Calculated properties

Crystal; Space group; Case; Method; Workfunction [eV]
orthorhombic PtNiGe; #59; (010) slab, slab thickness = 11.0 Å; GGA-PBEsol; 5.0